Within HISS, a C dangling bond with three Si neighbors and an added S atom near the polar 4H-SiC/SiO2 interface (1.0 Å into the 4H-SiC from interface 2, the C face, (000-1), of 4H-SiC against SiO2) (remark: one site in one model; shallow levels aren't counted; a lower structure may be missing) is found to have a trap charge state in equilibrium with EF at Ev of 4H-SiC of 1 e and a thermodynamically stable charge state with the Fermi level at the 4H-SiC CBM of -1 e.